Calculated properties

* CrCoPt2 (#123): HSE12s (remark: doubtful: the cell isn't fully relaxed) density of states within about 0.2 eV of the Fermi level 0.606 states/eV per atom, spin polarisation near the Fermi level 28.29 %, largest spin moment on one atom 3.683 μB
* Sn8Pb (I4/mmm): r2SCAN+SOC (remark: doubtful) density of states within about 0.2 eV of the Fermi level 0.477 states/eV per atom
* CaF2-type nickel disilicide: LDA (VWN) density of states within about 0.2 eV of the Fermi level 0.297 states/eV per atom, mean Fermi velocity 6.804 10⁵ m/s
* tungsten triselenide (#221): optB88-vdW density of states within about 0.2 eV of the Fermi level 0.708 states/eV per atom, mean Fermi velocity 5.750 10⁵ m/s
* germanium diselenide (#194): LDA density of states within about 0.2 eV of the Fermi level 0.510 states/eV per atom
* Ba4NiAu (C2/m): HSE06 density of states within about 0.2 eV of the Fermi level 0.657 states/eV per atom
* PdCu (#166), under 9 GPa pressure: r2SCAN density of states within about 0.2 eV of the Fermi level 0.424 states/eV per atom, mean Fermi velocity 6.857 10⁵ m/s
* TiMoN2 (#164): WC density of states within about 0.2 eV of the Fermi level 0.319 states/eV per atom
* CrMn8 (#139), lattice parameters set to CrNi8 values: GAM (remark: doubtful: a missing or small moment may come from starting with too little spin, or none) density of states within about 0.2 eV of the Fermi level 1.553 states/eV per atom
* MnAu5Ag2 (#139): mBEEF density of states within about 0.2 eV of the Fermi level 0.284 states/eV per atom, spin polarisation near the Fermi level -7.06 %, largest spin moment on one atom 4.294 μB
* SmTeF (#129): PBEsol+SOC density of states within about 0.2 eV of the Fermi level 2.768 states/eV per atom, largest spin moment on one atom 5.264 μB, largest orbital moment on one atom, in size 2.039 μB
* La3Au2 (#139): PBEsol density of states within about 0.2 eV of the Fermi level 0.933 states/eV per atom
* PtTe (R-3m), +1.5% shear strain between [11-20] and [1-100]: vdW-DF-C09 density of states within about 0.2 eV of the Fermi level 0.464 states/eV per atom, mean Fermi velocity 8.030 10⁵ m/s
* Ni2InSn2 (#156): LDA density of states within about 0.2 eV of the Fermi level 0.533 states/eV per atom
* ScFe4Ga (F-43m), spins tetrahedral: HSE06 density of states within about 0.2 eV of the Fermi level 0.538 states/eV per atom, largest spin moment on one atom 2.522 μB
* Zr3Rh2Ga4 (#174), under 8 GPa pressure: HSE06 density of states within about 0.2 eV of the Fermi level 0.201 states/eV per atom
* ZrRuSi (#189), +4.5% [11-20] uniaxial strain, lateral dimensions fixed: r2SCAN density of states within about 0.2 eV of the Fermi level 0.459 states/eV per atom, energy relative to the unstrained cell 31.23 meV/atom, uniaxial stress, positive in tension 13.41 GPa
* purple plague (AuAl2) (Fm-3m), -1% biaxial strain in the (111) plane: SCAN density of states within about 0.2 eV of the Fermi level 0.289 states/eV per atom, mean Fermi velocity 11.20 10⁵ m/s, energy relative to the unstrained cell 2.619 meV/atom, mean in-plane stress, positive in tension -2.237 GPa
* HfNbSeTe3 (#6): PBEsol density of states within about 0.2 eV of the Fermi level 0.522 states/eV per atom
* ScZrNi4Al2 (P-6m2): WC density of states within about 0.2 eV of the Fermi level 0.755 states/eV per atom
* TiFe3Cd2 (#123): BLYP (remark: doubtful) density of states within about 0.2 eV of the Fermi level 0.877 states/eV per atom, spin polarisation near the Fermi level -51.04 %, largest spin moment on one atom 2.553 μB
* PtSi4 (#68), under 7.5 GPa pressure: HSE06 density of states within about 0.2 eV of the Fermi level 0.058 states/eV per atom
* Au3Ni4In2 (#12): vdW-DF3-opt2 density of states within about 0.2 eV of the Fermi level 0.507 states/eV per atom
* Hf2ZnNi3Al2 (#156): optPBE-vdW density of states within about 0.2 eV of the Fermi level 0.509 states/eV per atom
* Au6InSn (#65), sheared by +1.5% between the [100] and [010] axes: rSCAN density of states within about 0.2 eV of the Fermi level 0.346 states/eV per atom
* Mg2CuO2Cl2 (#139): WC density of states within about 0.2 eV of the Fermi level 0.126 states/eV per atom
* BaAuGe3 (#107): PBEsol density of states within about 0.2 eV of the Fermi level 0.239 states/eV per atom
* HfFeRhAl (#216): LDA density of states within about 0.2 eV of the Fermi level 0.096 states/eV per atom
* Mn8Sn (I4/mmm), -1% uniaxial strain along [001]: HSE06 density of states within about 0.2 eV of the Fermi level 0.443 states/eV per atom, energy relative to the unstrained cell 0.599 meV/atom, uniaxial stress, positive in tension -1.858 GPa
* molybdenum triselenide (#63): optB86b-vdW+U density of states within about 0.2 eV of the Fermi level 0.501 states/eV per atom
* PuSi3 (#221): r2SCAN (remark: not the ground state; doubtful) density of states within about 0.2 eV of the Fermi level 1.013 states/eV per atom, shear modulus (Hill average) 63.97 GPa, Young's modulus (Hill average) 157.7 GPa, elastic constant C11 193.6 GPa, elastic constant C12 50.66 GPa, elastic constant C44 59.41 GPa
* Ti3Nb3Ge4 (#38), biaxially strained by +2% in the (001) plane, cell otherwise fixed: r2SCAN density of states within about 0.2 eV of the Fermi level 0.371 states/eV per atom, energy relative to the unstrained cell 13.70 meV/atom, mean in-plane stress, positive in tension 6.709 GPa